Calculated properties

r²SCAN ΔSCF on r²SCAN+rVV10 geometries gives a C atom (in C8H11O2Si; bonded to 3 H and O; one of 2 alike) of reacted SiPh(OMe)3 (split into C8H11O2Si (on O) and CH3O (on Si)) on dried amorphous SiO2, with strained, exposed Si and 1.4 free OH per nm² (coverage 0.69 per nm²) (remark: not checked against measurements; one small patch, and a learned potential made the glass; the surface is metastable, as it has a lower form; other products may be lower) an initial-state part of the C 1s shift (relative to C bonded to 3 H and O in gaseous SiPh(OMe)3) of -0.27 eV.

r²SCAN ΔSCF on r²SCAN+rVV10 geometries predicts that a C atom (in C6H18HfN3; bonded to 3 H and N; one of 6 alike) of the adsorbed product of the step N-H* + Hf(NMe2)4 → N-Hf(NMe2)3* + HNMe2 on TiN(111) with NH adsorbed at 100% of the lattice positions that the next N atoms would occupy (surface coverage 1.08 nm⁻²) (remark: not checked against measurements; an idealized termination; the product may have lower forms) has an initial-state part of the C 1s shift (relative to C bonded to 3 H and N in gaseous Hf(NMe2)4, a mean over 8 such atoms, after adding the adsorbate-free surface's work function) of -1.10 eV.